Relaxed structures from a DFT study of a free-standing 1.76 nm thick (101) film of Ta2Si (I4/mcm); 27 atomic layers, both faces Ta-terminated and cut 0.34 Å above the next Si layer

They can include metastable forms, forms that only their symmetry keeps from distorting, and reference structures, such as a clean host or a free molecule. Many lattices were held, and may come from another functional.

A film (9 Si and 18 Ta atoms), relaxed in PBEsol:
27
Lattice="5.0425 0 0 1.2677 4.8805 0 0 0 31.3" pbc="T T F"
Si 3.156 2.408 7.685
Ta 5.735 3.103 7.773
Ta 1.81 0.161 8.309
Ta 4.42 0.784 9.424
Si 4.337 3.389 9.839
Ta 1.845 2.697 10.147
Ta 1.846 0.176 11.429
Si 5.637 4.37 11.74
Ta 4.349 2.098 12.111
Ta 1.879 2.732 13.365
Si 0.597 0.459 13.71
Ta 4.391 4.66 14.038
Ta 4.394 2.125 15.308
Si 1.874 1.448 15.65
Ta 1.853 4.059 15.992
Ta 4.442 4.7 17.262
Si 3.152 2.435 17.59
Ta 0.63 1.766 17.935
Ta 1.89 4.096 19.189
Si 4.41 3.421 19.56
Ta 3.112 1.155 19.871
Ta 0.672 1.79 21.153
Si 5.686 4.433 21.461
Ta 3.144 3.698 21.876
Ta 3.135 1.186 22.991
Ta 5.612 3.008 23.527
Si 0.622 0.448 23.615

A film (9 Si and 18 Ta atoms), relaxed in r2SCAN:
27
Lattice="5.0425 0 0 1.2677 4.8805 0 0 0 31.3" pbc="T T F"
Si 3.157 2.41 7.633
Ta 5.738 3.124 7.719
Ta 1.831 0.153 8.242
Ta 4.433 0.796 9.383
Si 4.355 3.405 9.805
Ta 1.859 2.71 10.101
Ta 1.858 0.187 11.411
Si 5.654 4.378 11.713
Ta 4.362 2.105 12.084
Ta 1.887 2.742 13.358
Si 0.605 0.471 13.698
Ta 4.4 4.667 14.021
Ta 4.396 2.124 15.313
Si 1.877 1.444 15.65
Ta 1.853 4.057 15.987
Ta 4.434 4.693 17.279
Si 3.139 2.431 17.602
Ta 0.618 1.761 17.942
Ta 1.88 4.085 19.216
Si 4.398 3.407 19.587
Ta 3.099 1.146 19.889
Ta 0.656 1.779 21.199
Si 5.666 4.419 21.495
Ta 3.129 3.688 21.917
Ta 3.138 1.164 23.058
Ta 5.59 3.01 23.581
Si 0.62 0.448 23.667
